Calculated properties

[HSE06 hybrid DFT] O vacancy in the interfacial region between HfO₂ and the Ga-terminated GaAs(001) substrate, 0.4 Å into the amorphous HfO2 from interface 2, the lower cation-terminated (001) face of GaAs against HfO2, at a site bonded to 2 Ga + 1 Hf (remark: one site in one model; this method missed its lab check): effective correlation energy U_eff at charge state 0 = 2.00 eV, effective correlation energy U_eff at charge state -1 = -0.17 eV
[r2SCAN meta-GGA] amorphous multicomponent oxide with In, Ga and Zn cations in a mole ratio of 3:2:1, Zn atom (bonded to 4 O; 3.51 Å from the defect) at an O vacancy (charge 0; the missing O was bonded to 2 In and 1 Ga; nearest metals In at 1.7 Å, In at 1.9 Å, Ga at 2.6 Å, Ga at 3.1 Å and Ga at 3.4 Å) (remark: not checked against measurements; a learned potential made the glass; with the core hole its sign may differ): initial-state ΔBE(Zn 1s) vs. the Zn mean in the defect-free film = 0.09 eV, defect-induced initial-state shift in the Zn 1s binding energy of the same atom = -0.06 eV
[ωB97M-V/SMD//B3LYP-D4] aqueous reaction of HF with Si(NH₂)₂(OH)–NHSiH₃ (a molecular model of silicon nitride) to cleave the Si–N linkage, 4 extra explicit H2O, [etchant] = 1 M, associative alternative to the lowest pathway found (remark: this method missed its lab check; ωB97M-V's Si-N barriers are far below those from measured etch rates): activation free energy at 25 °C (largest rise from the reactants or any earlier minimum) = 59.4 kJ/mol
[r²SCAN+rVV10] tetragonal (P42/nmc) HfO2 with Sc on 6.25% of the cation sites and compensating vacancies on 1.56% of the O sites, clamped to the polar phase's (111) plane at +2% biaxial strain, in its own lowest orientation, one quasi-random Hf30Sc2O63 cell (remark: this method missed its lab check; the tetragonal cell is distorted, and is tetragonal only on average): relative energy with respect to the ferroelectric Pca2_1 film = 27.2 meV per formula unit
[r2SCAN meta-GGA] an extra F atom in amorphous Ti47N33O20, in one cell, at the highest saddle of the easiest endless path, with nearby atoms Ti 1.94, Ti 1.97, Ti 2.01 Å away (remark: a learned potential made the glass): ν_imag of F, frozen host, lowest of three modes = 103 cm^-1, vibrational wavenumber of F in the frozen host (intermediate of three modes) = 523 cm^-1, highest of the three F vibrational frequencies with host atoms fixed = 579 cm^-1
[DFT (PBEsol)] Ni [Fm-3m], kink in the B step (close-packed, with a triangular microfacet) on the (111) surface, unreconstructed, from the vicinal (13 15 7) surface with kinks 8.6 Å apart and terraces 7.1 Å wide, for the Ni atom with 10 neighbours within 2.94 Å: displacement u⊥ from the bulk lattice site (normal to the vicinal plane, positive outwards) = 0.03 Å, mean bond-length relaxation (d − d_bulk)/d_bulk = -0.3 %, centre of the occupied d band (εd − EF) = -1.92 eV, magnetic moment on the atom = 0.65 Bohr magnetons
[rev-vdW-DF2] Ir(cyclo[C(CH₂)CHCHCHCH])* → Ir* + cyclo[C(CH₂)CHCHCHCH]* on the Ir(211) surface bearing 3.7 O per nm², in-plane cell area 1.09 nm² (remark: this method missed its lab check on clean surfaces' barriers; the barrier may be far too high, as the path may not begin at the reactant's lowest pose; the layer rearranges into a higher form than its reference, and a lower one may exist; the clean surface was searched harder than the layer; DFT didn't follow the whole path; it binds differently on the clean surface): change in apparent activation energy relative to the clean surface, both measured from the gas phase = 1.67 eV
[rev-vdW-DF2//r²SCAN+rVV10] Ta(NtBu)(NEt2)3 adsorbed on Si(111), with one CH3 on each top Si atom, undissociated, 0.65 molecules/nm² (remark: not checked against measurements): ΔE_ads (negative means binding) = -0.74 eV
[HSE06 hybrid DFT] zinc blende SiC, substitutional copper impurity at the silicon site, 3C polytype, charge -1, spin 1, about C3v symmetry, nucleus: Si with 4 C at 1.86 to 1.90 Å, 3.06 Å from the atom with the most spin, mean of 6 alike (remark: the isotropic part lacks core polarization): ²⁹Si isotropic hf coupling (Axx + Ayy + Azz)/3 = 5.01 MHz, anisotropic ²⁹Si hyperfine constant b (A∥ = a + 2b) = -0.58 MHz
[optB88-vdW//rev-vdW-DF2] decomposition of SiH₂CH₃* into SiHCH₃* and H* over Si/Ti-terminated TiSi₂(131) in the C54 phase (lattice constants ordered a < b < c) (remark: the same calculation in rev-vdW-DF2 missed its lab check): forward activation barrier from the adsorbed reactant = 0.38 eV
[r2SCAN meta-GGA] amorphous ternary oxide containing gallium and zinc in a mole ratio of 1 to 2, Zn atom (neighbours O at 1.91, 2.03 and 2.05 Å; H at 1.66 Å; nearest metal Zn at 2.55 Å; 1.66 Å from the defect) at an O vacancy holding two H (charge 0; as two H on metals; the missing O was bonded to 1 Ga and 3 Zn; nearest metals Ga at 1.7 Å, Zn at 2.2 Å, Zn at 2.4 Å, Zn at 2.5 Å and Zn at 3.3 Å) (remark: such values missed their lab check; a learned potential made the glass; includes a lasting rearrangement of the glass): zinc-67 quadrupolar coupling C_Q = -21.1 MHz, quadrupolar asymmetry = 0.67
[r²SCAN on r²SCAN+rVV10 geometries] clean (010) face of orthorhombic NiSi (Pnma, shortest axis b), surface Ni atom (bonded to 5 Si, and to I of the adsorbate; 0.3 Å above the adsorbate-free surface's top heavy atom) beside intact adsorbed HI, coverage = 0.89/nm2 (remark: the thin slab distorts; the surface is metastable, as it has a lower form; at best metastable, as a reacted form is lower): Bader charge on Ni in the ground state = -0.31 e, atoms-in-molecules (AIM) charge on Ni with the core vacancy present and its charge counted = 0.06 e
[B3LYP-D4/C-PCM] first saddle point for aqueous hydrolysis of the Si-N bond of SiF₃-N(SiH₃)₂, a cluster model of silicon nitride, by water, no further explicit waters, etchant at 1 mol/L, associative path; at this point: Si-O forms: d(Si–N) for the bond to the leaving group = 1.691 Å, unsigned wavenumber of the imaginary mode = 96 cm^-1, bond-forming Si–O distance = 2.320 Å, entering group–reaction centre–leaving group angle = 84 deg
[r²SCAN+rVV10] ferroelectric t-PbTiO₃(001) (P4mm) between (001)-oriented gold plates with no voltage across them, N = 17 cation planes, TiO₂-terminated, fcc Au with the film's in-plane lattice constant, sharp-interface single-domain model, plane 1 at the interface the polarization vector points away from (remark: not checked against measurements; the electrode is strained by up to 5.7%): cation ⟨q_Bader⟩ in cation layer 7 = 2.31 e, cation ⟨q_Bader⟩ in cation layer 8 = 1.43 e, cation ⟨q_Bader⟩ in cation layer 9 = 2.31 e, cation ⟨q_Bader⟩ in cation layer 10 = 1.43 e, cation ⟨q_Bader⟩ in cation layer 11 = 2.31 e, cation ⟨q_Bader⟩ in cation layer 12 = 1.43 e
[LAK on r²SCAN geometries] amorphous ternary oxide containing indium and gallium in a mole ratio of 2 to 1, In atom (neighbours O at 1.99, 2.04, 2.08 and 2.14 Å; nearest metal Ga at 3.19 Å; 2.4 Å from the defect) at an O vacancy (charge +2; the missing O was bonded to 2 In and 1 Ga; nearest metals Ga at 2.1 Å, In at 2.3 Å, In at 2.4 Å, In at 3.4 Å and In at 3.6 Å) (remark: such values missed their lab check, which had only other elements; a learned potential made the glass): ¹¹⁵In quadrupolar coupling constant C_Q = 331 MHz, quadrupolar asymmetry = 0.72
[r²SCAN with semicore states] amorphous multicomponent oxide with In, Ga and Zn cations in a mole ratio of 5:1:6, O atom (bonded to 2 In and 2 Zn at 1.92 to 2.16 Å), defect-free quenched configuration #7 (remark: such values missed their lab check; a learned potential made the glass): ¹⁷O quadrupole coupling C_Q (eQV_zz/h) = 2.46 MHz
[r²SCAN molecular dynamics] bare monoclinic HfO2(-111), one impact of a neutral 25 eV F atom, incident along the normal, aimed at a point 0.1 Å from the highest Hf atom, on a line that passes 1.69 Å from O at the top and 0.10 Å from Hf 0.9 Å below the top, slab at 0 K, depths below the host's highest atom, negative above it (remark: the pseudopotentials make the closest collision's repulsion too high; one trajectory, not a mean): instantaneous depth of the bombarding particle 0.6 fs into the trajectory = -3.06 Å, instantaneous depth of the bombarding particle 4.5 fs into the trajectory = -2.43 Å, instantaneous depth of the bombarding particle 8.4 fs into the trajectory = -1.80 Å, instantaneous depth of the bombarding particle 12.3 fs into the trajectory = -1.17 Å, instantaneous depth of the bombarding particle 16.2 fs into the trajectory = -0.55 Å, instantaneous depth of the bombarding particle 19.2 fs into the trajectory = -0.31 Å
[DD-PBE0 on HSE06 geometries] bixbyite In2O3 [Ia-3], Ru on In's site, charge +1, spin 1, on the In site with 6 O at a mean 2.18 Å, about Ci symmetry, nucleus: In with 6 O at 2.11 to 2.22 Å, 3.83 Å from the atom with the most spin, mean of 2 alike (remark: the isotropic part lacks core polarization): ¹¹⁵In isotropic hyperfine constant = 14.8 MHz, ¹¹⁵In anisotropic HF coupling A_aniso (A∥ = A_iso + 2A_aniso) = 1.24 MHz
[r2SCAN meta-GGA] amorphous ternary oxide containing gallium and zinc in a mole ratio of 1 to 5, O atom (bonded to 1 Ga and 2 Zn; 2.98 Å from the defect) at an O vacancy holding one H (charge -1; as H on metal; the missing O was bonded to 1 Ga and 3 Zn; nearest metals Ga at 1.6 Å, Zn at 1.8 Å, Zn at 2.1 Å, Zn at 2.7 Å and Ga at 3.2 Å) (remark: such values missed their lab check; a learned potential made the glass; metals trap two of the electrons, and in HSE06 such forms are almost never as stable as charge +1): ¹⁷O quadrupole coupling C_Q (eQV_zz/h) = 4.81 MHz, quadrupolar asymmetry = 0.41
[r²SCAN on HSE06 geometries] β-Ga₂O₃ [C2/m, No. 12], iron–magnesium complex (Fe_Ga–Mg_Ga), charge 0, spin 2, on the Ga site with 6 O at a mean 2.00 Å and the Ga site with 6 O at a mean 2.00 Å, about C1 symmetry, nucleus: Fe with 6 O at 1.79 to 2.10 Å, part of the defect and with the most spin: atomic spin population (Voronoi partitioning) = 3.434 electrons
[harmonic transition-state theory on RPBE//rev-vdW-DF2] dissociation of Mo(NH₃)P(PF₃)₂* into MoP(PF₃)₂* and NH₃* on Mo/N-terminated β-Mo₂N(001) (remark: the program warned about an electronic state): log10(k_rev/s⁻¹) at 300 °C, per site at unit coverages = 5.1
[optB86b-vdW on r²SCAN geometries] NiSi2 [Fm-3m], V on Ni's site: atomic magnetic moment of vanadium = 0.45 Bohr magnetons
[r²SCAN on HSE06 geometries] rutile SnO₂ [P4₂/mnm, No. 136], indium–nitrogen complex (In_Sn–N_O), charge +3, spin 1/2, about C1 symmetry, nucleus: Sn with 6 O at 2.02 to 2.35 Å, 3.38 Å from the atom with the most spin (remark: the isotropic part lacks core polarization): a_iso(¹¹⁹Sn) = -55.5 MHz, A_dip(¹¹⁹Sn) (A∥ = A_iso + 2A_dip) = -2.62 MHz
[r2SCAN meta-GGA] Ti (Si site) at the Si-term. CoSi₂(111)/Si-term. 3C-SiC(111) coincidence interface, substituting at the most open Si lattice site, areal density one solute per 1.10 nm², 9:13 cell matching, rotation angle 13.9°, SiC in-plane strains of 1.5% and 1.5% (remark: not checked against measurements; an idealized interface, with no sites tried inside the SiC): energy change on moving the solute from a substitutional site in bulk CoSi₂ to the segregation site = 1.13 eV
[LAK on r²SCAN geometries] amorphous ternary oxide containing gallium and zinc in a mole ratio of 2 to 1, Zn atom (neighbours O at 1.92, 1.95, 2.05 and 2.15 Å; nearest metal Ga at 2.95 Å; 5.34 Å from the defect) at an O vacancy holding one H (charge 0; as H on metal; the missing O was bonded to 3 Ga; nearest metals Ga at 2.2 Å, Ga at 2.3 Å, Ga at 2.4 Å, Ga at 2.7 Å and Zn at 3.0 Å) (remark: a learned potential made the glass; this form is never the stable one in HSE06): s contribution to the local spin moment in the PAW sphere = 0.001 electrons, np↑ − np↓ within the atomic PAW sphere = 0.000 electrons, spin-up minus spin-down d occupation in the atom's PAW sphere = 0.000 electrons
[r²SCAN+rVV10 on rev-vdW-DF2 geometries] α-quartz SiO₂(0001) slab with a geminal hydroxyl coverage of 9.7 OH/nm², ordered monolayer of the aminosilane C11H19NSi (O-H* + R-SiMe2(NMe2) → O-SiMe2R* + HNMe2, R = benzyl), grafting density 1.95 molecules/nm², 2 per simulation cell (remark: not checked against measurements): ΔE_rxn per molecule (vs uncoated surface + gas, negative if favourable) = -0.93 eV
[B3LYP-D4/C-PCM] second transition state in the aqueous cleavage of the Si-H bond of SiF3-H by acid hydrolysis with H3O⁺, 3 further explicit waters, etchant at 1 mol/L, associative path; at this point: Si-H breaks and H transfer: d(Si–H) for the bond to the leaving group = 1.707 Å, unsigned wavenumber of the imaginary mode = 459 cm^-1
[DD-PBE0 on HSE06 geometries] HfZrO4 [Pc], La on Zr's site next to Ta on Hf's site, polar orthorhombic phase, Hf and Zr in alternate (001) planes, charge +1, spin 1/2, about C1 symmetry, nucleus: Hf with 7 O at 2.02 to 2.28 Å, 4.02 Å from the atom with the most spin (remark: a lower, rearranged state exists; the isotropic part lacks core polarization): Hf-177 isotropic HFCC = 14.5 MHz, axial part (A∥ − A_iso)/2 of the ¹⁷⁷Hf hyperfine tensor = 5.17 MHz
[r²SCAN+rVV10] amorphous GaF3, ligand transfer F* + Hacac → acac* + HF, which hands acac to a top Ga atom (originally bonded to 5 F), 1.39 nm² cell (remark: not checked against measurements; one site of one small amorphous model): adsorption energy E_ads prior to reaction, with negative values for exothermic adsorption = -1.58 eV, E_rxn for the most stable form of the surface found, isolated reactants to isolated products = -0.98 eV
[RPBE//rev-vdW-DF2] CH₂(ads) on CH₂CHCH₂-precovered Rh(111) with a CH₂CHCH₂ areal density of 3.0 × 10^14 cm⁻², in-plane cell area 1.01 nm² (remark: the same calculation in rev-vdW-DF2 missed its lab check on clean surfaces): ΔE_form (ref. CH₄(g) and H₂(g)) = 1.56 eV, E_ads − E_ads(clean surface), positive if weaker = 0.37 eV
[LAK on r²SCAN geometries] amorphous ternary oxide containing gallium and zinc in a mole ratio of 1 to 1, Zn atom (bonded to 4 O; 3.16 Å from the defect) at interstitial H (charge -1; as a hydroxyl; nearest metals Zn at 2.5 Å, Zn at 2.6 Å, Zn at 3.0 Å, Ga at 3.0 Å and Zn at 3.2 Å) (remark: such values missed their lab check; a learned potential made the glass; metals trap two of the electrons): zinc-67 quadrupolar coupling C_Q = 25.1 MHz
[r²SCAN+rVV10] In₀.₅Ga₀.₅As(110) (clean surface), etch step *GaCl + HCl(g) → *GaCl-Cl + H (on 1 As), where Cl is shared with In (HCl splitting its H-Cl bond; once the site has reacted with 1 HCl), simulation cell of 1.46 nm² (remark: the alloy is an ordered stand-in): ΔE_ZPE of adsorption into the pre-reaction state = 0.02 eV, ΔZPE_rxn (separated reactants → product) = 0.03 eV